Simulation summary

OH-terminated amorphous SiO2 (4.1 OH nm⁻²), reaction AlHMe2 → AlC2H6* + H* (AlHMe2 = hydridodimethylaluminium) at a full inhibitor layer of (dimethylamino)trimethylsilane (bound by SiMe3(NMe2) + H* → SiC3H9* + C2H7N; 2.8 per nm²), 1.45 nm² cell, gas at 10 Pa by transition-state theory on ωB97M-V//r2SCAN+rVV10 (remark: not checked against measurements; one patch of a glass that a learned potential made; the slab has a lower form; with estimated vibrations) → Arrhenius activation energy of the reaction from the adsorbed state (250 °C) 0.82 eV, log10 of the rate constant of the reaction from the adsorbed state in s⁻¹ (250 °C) 5.0, log10 of the reverse rate constant in s⁻¹ (250 °C) -9.2, log10 of the reaction probability per collision (250 °C) -6.1
clean W(110) surface, reaction MoF6 → MoF5* + F* at a full inhibitor layer of butanethiol (bound by BuSH → C4H9S* + ½ H2; 6.1 per nm²), 1.48 nm² cell, gas at 10 Pa by transition-state theory on r2SCAN+rVV10 (remark: not checked against measurements; each molecule is taken to wait as the bound ion; from a constrained structure, not a true saddle; other bonds change too; the adsorbed precursor is ionized, so this holds only at about one per cell; the inhibitors move aside, over an unknown barrier; the top may be a constrained point on the way into the layer; with estimated vibrations) → Arrhenius activation energy of the reaction from the adsorbed state (400 °C) 1.89 eV, log10 of the prefactor of the reaction from the adsorbed state in s⁻¹ (400 °C) 12.2, log10 of the rate constant of the reaction from the adsorbed state in s⁻¹ (400 °C) -2.0
bare TiN(100), reaction Ru(EtCp)2 → C14H17Ru* + H* (by C-H scission, on the surface's metal atoms; Ru(EtCp)2 = bis(ethylcyclopentadienyl)ruthenium) at a full inhibitor layer of 1-octanethiol (bound by OctSH → C8H17S* + ½ H2; 5.6 per nm²), 1.78 nm² cell, gas at 10 Pa by transition-state theory on r2SCAN+rVV10 (remark: not checked against measurements; from a constrained structure, not a true saddle; its electronic state is in doubt; with estimated vibrations) → Arrhenius activation energy of the reaction from the adsorbed state (250 °C) 6.87 eV, log10 of the prefactor of the reaction from the adsorbed state in s⁻¹ (250 °C) 13.5, log10 of the rate constant of the reaction from the adsorbed state in s⁻¹ (250 °C) -52.7
OH-terminated amorphous HfO2 (6.7 OH nm⁻²), reaction O-H* + MoCp2H2 → O-MoH(C5H5)2* + H2 (MoCp2H2 = bis(cyclopentadienyl)dihydridomolybdenum), 1.19 nm² cell, gas at 10 Pa by transition-state theory on r2SCAN+rVV10 (remark: this method missed its lab check on sticking probabilities; one patch of a glass that a learned potential made; with estimated vibrations) → Arrhenius activation energy of the reaction from the adsorbed state (250 °C) 2.16 eV, log10 of the prefactor of the reaction from the adsorbed state in s⁻¹ (250 °C) 13.5, log10 of the rate constant of the reaction from the adsorbed state in s⁻¹ (250 °C) -7.3, log10 of the reverse rate constant in s⁻¹ (250 °C) 3.2, log10 of the reaction probability per collision (250 °C) -12.8
clean Pt(111) surface, reaction MoCl5 → MoCl4* + Cl* at a full inhibitor layer of pyridine (bound by pyridine → C5H4N* + ½ H2; 4.2 per nm²), 1.67 nm² cell, gas at 10 Pa by transition-state theory on optB88-vdW//r2SCAN+rVV10 (remark: not checked against measurements; each molecule is taken to wait as the bound ion; the adsorbed precursor is ionized, so this holds only at about one per cell; with estimated vibrations) → Arrhenius activation energy of the reaction from the adsorbed state (400 °C) 1.24 eV, log10 of the rate constant of the reaction from the adsorbed state in s⁻¹ (400 °C) 2.6, log10 of the forward rate per site in s⁻¹, ignoring the reverse reaction (400 °C) 2.6
Si(100)-(2×1):H with one H per dimer atom, reaction C4H10O3P* + H2 → BuPO3H2 + H* at a full inhibitor layer of butylphosphonic acid (bound by BuPO3H2 + H* → PC4H10O3* + H2; 5.1 per nm²), 1.18 nm² cell, gas at 10 Pa by transition-state theory on rev-vdW-DF2//r2SCAN+rVV10 (remark: r2SCAN+rVV10 missed its lab check on layers' densities and losses; an upper limit; from a constrained structure, not a true saddle; with estimated vibrations) → Arrhenius activation energy of the reaction from the adsorbed state (250 °C) 2.60 eV, log10 of the rate constant of the reaction from the adsorbed state in s⁻¹ (250 °C) -14.1, log10 of the reaction probability per collision (250 °C) -26.4
Cu2O(100) surface bearing 5.6 bridging OH groups per nm², representing the native oxide of copper, reaction O-H* + HfCl4 → O-HfCl3* + HCl at a full inhibitor layer of ethanol (bound by EtOH + OH* → C2H5O* + H2O; 5.6 per nm²), less one molecule per cell,, 1.43 nm² cell, gas at 10 Pa by transition-state theory on HSE06-D3(BJ)//r2SCAN+rVV10 (remark: not checked against measurements; with estimated vibrations) → Arrhenius activation energy of the reaction from the adsorbed state (250 °C) 0.88 eV, log10 of the reverse rate constant in s⁻¹ (250 °C) 9.1, log10 of the reaction probability per collision (250 °C) -2.2
clean Ru(0001) surface, reaction Ru(tmm)(CO)3 → Ru(tmm)(CO)2* + CO* (Ru(tmm)(CO)3 = tricarbonyl(trimethylenemethane)ruthenium) at a full inhibitor layer of butylsilane (bound by SiH3(nBu) → SiC4H10* + H2; 6.3 per nm²), less one molecule per cell,, 1.57 nm² cell, gas at 10 Pa by transition-state theory on rev-vdW-DF2//r2SCAN+rVV10 (remark: not checked against measurements; a higher saddle may lie on the way; a spectator ligand has slipped on or left its metal; from a constrained structure, not a true saddle; other bonds change too; the inhibitors move aside, over an unknown barrier; the reference layer relaxed to a lower form; with estimated vibrations) → Arrhenius activation energy of the reaction from the adsorbed state (250 °C) 2.92 eV, log10 of the rate constant of the reaction from the adsorbed state in s⁻¹ (250 °C) -15.7, log10 of the reverse rate constant in s⁻¹ (250 °C) 10.0, log10 of the forward rate per site in s⁻¹, ignoring the reverse reaction (250 °C) -26.6
amorphous Si3N4 with 4.3 NH2 and 4.3 NH per nm², carrying the product of CoCp(CO)2 → Co(C5H5)(CO)* + CO, reaction Co(C5H5)(CO)* + H2 → Co(C5H5)(CO)(H2) (which leaves the surface, with the co-reactant's H-H bond parted), 1.16 nm² cell, gas at 10 Pa by transition-state theory on optB88-vdW//r2SCAN+rVV10 (remark: not checked against measurements; a lower path may exist; a spin crossing wasn't calculated; a structure isn't fully relaxed; its edge-sharing tetrahedra may be unusually reactive; its electronic state is in doubt; one patch of a glass that a learned potential made; the precursor's own reaction is doubtful; the slab has a lower form) → Arrhenius activation energy of the reaction from the adsorbed state (250 °C) 1.11 eV, log10 of the rate constant of the reaction from the adsorbed state in s⁻¹ (250 °C) 2.1, log10 of the reverse rate constant in s⁻¹ (250 °C) 3.6, log10 of the reaction probability per collision (250 °C) -11.0
disordered RuO2 layer on Ru(0001), with 3.8 OH per nm² (a model of ruthenium's native oxide), carrying the product of WF6 → WF5* + F* (with further changes of bonds), reaction WF5* + H2 → WHF4* + HF, 1.57 nm² cell, gas at 10 Pa by transition-state theory on optB88-vdW//r2SCAN+rVV10 (remark: not checked against measurements; its electronic state is in doubt; one patch of a glass that a learned potential made; the precursor's own reaction is doubtful) → Arrhenius activation energy of the reaction from the adsorbed state (250 °C) 1.56 eV, log10 of the rate constant of the reaction from the adsorbed state in s⁻¹ (250 °C) -4.2, log10 of the reverse rate constant in s⁻¹ (250 °C) 10.5, log10 of the reaction probability per collision (250 °C) -17.2
amorphous WO3 with 4.1 OH per nm² (a model of tungsten's native oxide), carrying the product of O-H* + Ru(cymene)(chd) → O-Ru(chd)(cymene·H)*, reaction Ru(chd)(cymene·H)* + H2 → RuH(chd)* + cymene·H2 (with further changes of bonds), 1.46 nm² cell, gas at 10 Pa by transition-state theory on rev-vdW-DF2//r2SCAN+rVV10 (remark: not checked against measurements; a lower path may exist; one patch of a glass that a learned potential made) → Arrhenius activation energy of the reaction from the adsorbed state (250 °C) 1.06 eV, log10 of the rate constant of the reaction from the adsorbed state in s⁻¹ (250 °C) 1.1, log10 of the reaction probability per collision (250 °C) -11.2
hydroxyl-covered hexagonal La2O3(0001) (OH coverage 10.0 nm⁻²), reaction Ru(dmbd)(CO)3 → Ru(dmbd)(CO)2* + CO (Ru(dmbd)(CO)3 = tricarbonyl(2,3-dimethylbutadiene)ruthenium), 1.20 nm² cell, gas at 10 Pa by transition-state theory on HSE06-D3(BJ)//r2SCAN+rVV10 (remark: r2SCAN+rVV10 missed its lab check on sticking probabilities; a lower path may exist; the slab has a lower form; the surface has many forms, and lower ones may exist) → Arrhenius activation energy of the reaction from the adsorbed state (250 °C) 1.55 eV, log10 of the rate constant of the reaction from the adsorbed state in s⁻¹ (250 °C) -2.4, log10 of the reverse rate constant in s⁻¹ (250 °C) 3.2, log10 of the reaction probability per collision (250 °C) -11.5
bare Cu(111), reaction MoO2(acac)2 → C10H13MoO6* + H* (by C-H scission; MoO2(acac)2 = bis(acetylacetonato)dioxomolybdenum), 1.48 nm² cell, gas at 10 Pa by transition-state theory on rev-vdW-DF2//r2SCAN+rVV10 (remark: this method missed its lab check on sticking probabilities; from a constrained structure, not a true saddle; with estimated vibrations) → Arrhenius activation energy of the reaction from the adsorbed state (250 °C) 0.80 eV, log10 of the rate constant of the reaction from the adsorbed state in s⁻¹ (250 °C) 3.7, log10 of the reverse rate constant in s⁻¹ (250 °C) 6.2, log10 of the reaction probability per collision (250 °C) -2.8
hydroxylated monoclinic ZrO2(-111), with 4.5 bridging OH per nm², carrying the product of O-H* + MoCp2H2 → O-MoH2(C5H5)* + CpH, reaction MoH2(C5H5)* + H2 → MoH3(C5H5)* + H* (with that H on an atom that held the fragment), 1.33 nm² cell, gas at 10 Pa by transition-state theory on optB88-vdW//r2SCAN+rVV10 (remark: not checked against measurements; a higher saddle may lie on the way; an unconfirmed saddle; from a constrained structure, not a true saddle) → Arrhenius activation energy of the reaction from the adsorbed state (250 °C) 0.71 eV, log10 of the rate constant of the reaction from the adsorbed state in s⁻¹ (250 °C) 4.3, log10 of the reverse rate constant in s⁻¹ (250 °C) 4.3, log10 of the forward rate per site in s⁻¹, ignoring the reverse reaction (250 °C) -3.7